Computed values

Crystal  Space group  System  Method  Remark  Result
diamond cubic Si  Fd-3m  Sb on Si's site next to interstitial Si, in its lowest form at each charge  HSE06  -  relaxation volume in charge state 0 23.6 Å3; lowest (most negative or least positive) strain derivative of the formation energy among defect orientations, (001) biaxial tension, q = 0 -294 meV/%; upper bound over defect orientations of the formation energy change per unit tensile biaxial strain in the (001) plane, defect charge 0 42 meV/%; lowest slope of formation energy vs. tensile strain among defect orientations, uniaxial stress along [110], charge 0 -182 meV/%; highest slope of formation energy vs. tensile strain among defect orientations, uniaxial stress along [110], charge 0 26 meV/%
TiSi  Pnma  Cu on Ti's site  optB86b-vdW on r2SCAN geometries  not checked against measurements  solution energy of Cu relative to bulk Cu and bulk Ti 2.91 eV
(10$\bar{1}$0) surface of AlN with one NH$_2$ bonded to each outermost aluminum atom and one H to each outermost nitrogen atom  -  etch step *Al + *NH + HF(g) + HF(g) → *Al-F + *NH-H + HF(g) (HF splitting its H-F bond over Al and NH, with a second HF as the proton's relay), lateral cell size: 0.93 nm²  HSE06-D3(BJ)//r2SCAN+rVV10  not checked against measurements; a higher saddle may lie on the way; other bonds change too; the saddle covers only a later part of the step  activation barrier with respect to the path's initial configuration 0.62 eV; transition state energy E$_{TS}$ referenced to the free reactants -1.44 eV; overall E$_a$ (max. rise from any state to a later one, incl. desorption) 1.47 eV
amorphous ternary oxide containing indium and zinc in a mole ratio of 1 to 2  -  O atom (bonded to 2 In and 1 Zn; to 3 In and 1 Zn without the defect; 3.14 Å from the defect) at an O vacancy holding one H (charge -1; as H on metal; the missing O was bonded to 3 Zn; nearest metals Zn at 1.7 Å, Zn at 1.7 Å, Zn at 2.8 Å, Zn at 3.1 Å and In at 3.1 Å)  HSE06 on r2SCAN geometries  such values missed their lab check; a learned potential made the glass; it may ionize in a larger cell; metals trap two of the electrons, and in HSE06 such forms are almost never as stable as charge +1; includes a lasting rearrangement of the glass  ¹⁷O QCC (C_Q) 4.53 MHz
bare diamond(100), with symmetric dimers (2×1)  -  Si atom (in C2H6ClSi; bonded to 2 C and Cl, and to C of the surface) of reacted SiMe3Cl (split into C2H6ClSi (on C) and CH3 (on C)), adsorbed at a surface density of 0.99 × 10¹⁴ per cm²  HSE06 ΔSCF on r2SCAN+rVV10 geometries  not checked against measurements; other products may be lower  ΔBE(Si 2p3/2) vs. Si bonded to 3 C and 1 Cl in Me3SiCl(g) -0.24 eV
Pca2₁ ZrO$_2$ with Ba on 3.12% and Ta on 6.25% of the cation sites  -  0 GPa, Zr$_{29}$Ta$_2$BaO$_{64}$ quasirandom supercell, single configuration  r2SCAN+rVV10  -  mean polar displacement of the anions from their fluorite sites 0.292 angstrom
amorphous 3:2:1 indium-gallium-zinc oxide  -  O atom (bonded to 1 Ga and 3 Zn at 1.85 to 2.20 Å), quenched, defect-free, sample ID 6  LAK on r2SCAN geometries  such values missed their lab check; a learned potential made the glass; the sign means little, as η is near 1  ¹⁷O QCC (C_Q) -3.04 MHz
Si$_{0.5}$Ge$_{0.5}$(100)(2×1)-H with all dimer atoms singly H-terminated  -  reaction Si-H* + SiH2(NEt2)2 → Si-SiH2(NEt2)* + HNEt2 (ligand exchange on a hydrogen-ended surface), 1.22 nm² simulation cell  RPBE//r2SCAN+rVV10  not checked against measurements; one random arrangement of the alloy  energy of adsorption before reaction, with negative values for bound states 0.49 eV; reaction energy from separated reactants to separated products 0.27 eV
HfO$_2$(001) (monoclinic, clean surface)  -  surface O atom (bonded to 3 Hf; 2.7 Å below the adsorbate-free surface's top heavy atom) beside intact adsorbed SiMe3(NMe2), adsorbed at a surface density of 0.95 × 10¹⁴ per cm²  HSE06 ΔSCF on r2SCAN+rVV10 geometries  its lab check passed, but had no case like this; the surface is metastable, as it has a lower form; a bond of the surface opens  binding energy E$_b$ of the oxygen 1s level with respect to the vacuum level of the surface without adsorbates (calibrated to one measured line) 535.72 eV; O 1s BE shift from the substrate signal -0.32 eV
BAs (F-43m) with S on 3.12% of the As sites (1.1×10²¹ cm⁻³)  -  periodic array of neutral dopants, at the undoped r2SCAN lattice, no spin-orbit coupling  HSE06 on r2SCAN geometries  not checked against measurements  doped-to-undoped band velocity ratio at the Fermi surface, corrected for supercell band folding 0.95; Fermi-surface spectral weight of the unfolded band 86 %; S-derived fraction of the band at the Fermi level E$_F$ 7.2 %; site-projected band weight at the Fermi surface (replaced atom, before doping) 1.7 %
surface-hydroxylated m-ZrO$_2$($\bar{1}$11) (4.5 OH_br/nm²)  -  surface Zr atom (bonded to 6 O, and to O of the adsorbate; 1.3 Å below the adsorbate-free surface's top heavy atom) beside the adsorbed product of the step O-Hf(NEtMe)3* + H2O → O-Hf(NEtMe)2(OH)* + HNEtMe (earlier: Hf(NEtMe)4 binds at O-H and loses NEtMe as HNEtMe), adsorbed at a surface density of 0.75 × 10¹⁴ per cm²  PBEsol ΔSCF on r2SCAN+rVV10 geometries  its lab check passed, but had no case like this; the product may have lower forms; less sure, as electrons probably drifted into a level that the hole pulls down; less sure for a transition metal in a compound  Zr 3d5/2 BE shift from the substrate signal 0.27 eV
reaction Ir(EtCp)(chd)* → Ir(cyclo[CH2CHCHCHCHCH])(EtCp)* + H* on Ir(211) precovered with 7.7 CO per nm²  -  1.82 nm² cell, chd: 1,3-cyclohexadiene  RPBE//rev-vdW-DF2  -  saddle-point energy with respect to the gaseous reactant 3.40 eV
the reaction HCOOH* → HCO* + OH* on Ru(0001) precovered with 2.9 CH2CHCH2 per nm²  -  1.02 nm² cell  optB88-vdW//rev-vdW-DF2  the same calculation in rev-vdW-DF2 missed its lab check on clean surfaces' barriers  barrier height from the adsorbed reactant to the transition state 0.12 eV; change in apparent activation energy relative to the clean surface, both measured from the gas phase -0.17 eV
β-ZrF$_4$ (100) facet  -  ligand transfer F* + Al(CH3)3 → CH3* + AlF(CH3)2, which hands CH3 to a top Zr atom (originally bonded to 6 F; already with 1 CH3 in place of as many F), in-plane supercell area: 1.54 nm2  r2SCAN+rVV10  this method missed its lab check on barriers; a lower path may exist  forward activation barrier starting from the adsorbed reactant 0.53 eV; apparent activation barrier relative to the separated reactants -0.63 eV; reverse activation energy from the adsorbed products 0.13 eV
ZnS (zinc sulphide)  F$\bar{4}$3m  stretched along [111], otherwise unconstrained  r2SCAN  -  length of the most stretched Zn–S bond at 0% tensile strain 2.335 angstrom; length of the most stretched Zn–S bond at 1% tensile strain 2.346 angstrom; length of the most stretched Zn–S bond at 2.5% tensile strain 2.362 angstrom; length of the most stretched Zn–S bond at 5% tensile strain 2.394 angstrom; length of the most stretched Zn–S bond at 7.5% tensile strain 2.435 angstrom; length of the most stretched Zn–S bond at 10% tensile strain 2.489 angstrom
Si-doped BaZrO$_3$ perovskite (1 Si replacing Zr per 8 f.u.)  -  stress-free, space group Cm, pseudocubic axes a ≤ b ≤ c  r2SCAN+rVV10  not checked against measurements; functionals disagree on how polar it is; the cell is polar, so this may be a frozen ferroelectric's response; its symmetry isn't settled; includes local shifts around the defects  formal-charge ionic polarization 6.1 μC/cm²